Crystal, System, Functional, Remark, Result
"NH2/NH-terminated β-Si3N4(10-10) (4.5 NH2/nm², 4.5 NH/nm²)", "etch step (*N)3Si(NH2) + HF(g) → (*N)3SiF + NH3(g) (HF replacing NH2), 1.32 nm² cell", HSE06-D3(BJ)//r²SCAN+rVV10, the saddle covers only a later part of the step, "calculated band gap of the thin slab at the transition state, including surface states 4.39 eV"
fluorine-covered α-cristobalite SiO2(101) at 4.9 F atoms/nm², "etch step (*O)3SiF + HF(g) + NH3(g) → (*O)2SiF2 + *OH + NH3(g) (HF breaking the Si-O back bond, with NH3 as the proton's relay), 1.63 nm² cell", HSE06-D3(BJ)//r²SCAN+rVV10, -, "calculated initial thin-slab band gap including surface states 8.23 eV; E_HOMO − E_vac of the slab before reaction -10.3 eV; position of the slab's lowest empty level prior to reaction, with the vacuum level set to zero -2.07 eV; calculated band gap E_g of the thin slab after reaction (surface states included, any gas-phase product removed) 8.18 eV; E_HOMO − E_vac of the slab (after the step, any gaseous product desorbed) -10.2 eV; lowest unoccupied orbital energy ε_LUMO of the slab relative to E_vac (post-step, any volatile product removed) -2.02 eV"